DFT results

| Crystal | Space group | Functional | Result |
|---|---|---|---|
| Rh2FeNaO8 | P2/c | r²SCAN+U | formation energy per atom -0.98 eV atom⁻¹ |
| NiMn8W | P4/m | r²SCAN | maximum on-site magnetic moment 3.75 μ_B; saturation magnetic polarisation J_s 0.24 T; Fermi-level spin polarization magnitude 47 %; magnetic energy difference ΔE = E_other − E_FM (lowest-energy other order) -83.3 meV per magnetic atom |